{"compound": "clean m-HfO₂(001)", "system": "O atom (bonded to 2 O) of intact adsorbed O3, surface concentration Γ = 0.95 nm⁻²", "method": "r2SCAN on r2SCAN+rVV10 geometries", "remark": "the surface is metastable, as it has a lower form; at best metastable, as a reacted form is lower; a bond of the surface opens", "Bader effective charge of oxygen in the ground state [e]": 0.02}
{"compound": "hydroxylated α-cristobalite SiO₂(101) (single silanols, 4.9 OH/nm²)", "system": "O atom (in ClHO2V; bonded to V) of the adsorbed product of the step O-VOCl2* + H2O → O-VOCl(OH)* + HCl (earlier: VOCl3 binds at O-H and loses Cl as HCl), surface concentration Γ = 0.61 nm⁻²", "method": "r2SCAN on r2SCAN+rVV10 geometries", "remark": "the product may have lower forms", "Bader effective charge of oxygen in the ground state [e]": -0.73, "net Bader charge of the core-ionized oxygen atom, core-hole charge included [e]": -0.46, "adsorbate Bader electron gain in the core-hole state (overstates charge transfer)": 0.27}
{"compound": "monoclinic zirconia", "system": "complex formed by a Cl-for-O substitution and a Nb-for-Zr substitution, charge -2, on the O site with 3 Zr at 2.05 to 2.16 Å, atom: O with 3 Zr at 2.04 to 2.28 Å and 1 Nb at 2.23 Å, 2.2 Å from the defect", "method": "r2SCAN", "ground-state partial charge on oxygen from Bader analysis [e]": -1.33, "O Bader charge variation ΔQ with respect to the perfect lattice [e]": 0.03}
{"compound": "hydroxylated α-Al2O3(0001), with 15.3 bridging OH per nm²", "system": "surface O atom (bonded to H and 2 Al, and to Al of the adsorbate; donating 2 H bonds to O; 0.2 Å above the adsorbate-free surface's top heavy atom) beside intact adsorbed Al2Me6, coverage 0.73 per nm²", "method": "r2SCAN on r2SCAN+rVV10 geometries", "remark": "partly dissociated, with a bond stretched by over 18%", "Bader effective charge of oxygen in the ground state [e]": -1.57, "net Bader charge of the core-ionized oxygen atom, core-hole charge included [e]": -0.97}
{"compound": "monoclinic gallium oxide", "system": "complex formed by a Ca-for-Ga substitution and an interstitial Li atom, 0 charge state, on the gallium site with 6 oxygen neighbors between 1.94 and 2.07 Å", "method": "r2SCAN", "Bader partial charge q on one oxygen atom lying 0.6 Å from the defect center [e]": -1.36, "Bader partial charge q on one gallium atom lying 1.9 Å from the defect center [e]": 1.98, "Bader partial charge q on one gallium atom lying 2.3 Å from the defect center [e]": 1.89, "Bader partial charge q on one oxygen atom lying 2.4 Å from the defect center [e]": -1.33, "Bader partial charge q on one oxygen atom lying 2.5 Å from the defect center [e]": -1.32, "Bader partial charge q on one oxygen atom lying 2.7 Å from the defect center [e]": -1.33}
{"compound": "zircon (ZrSiO₄)", "system": "complex formed by an Al-for-Si substitution and a F-for-O substitution, charge 0, atom: O with 1 Al at 1.70 Å and 2 Zr at 2.05 to 2.22 Å, 1.7 Å from the defect", "method": "r2SCAN", "ground-state partial charge on oxygen from Bader analysis [e]": -1.43, "O Bader charge variation ΔQ with respect to the perfect lattice [e]": 0.05}